When AgZnCa3Ba (Imm2, No. 44) is calculated with optB86b-vdW (remark: doubtful: it includes the strain energy of another functional's geometry), the mixing enthalpy with respect to P4mm BaCa3Zn2 and P4mm BaCa3Ag2 is 5.228 meV/atom.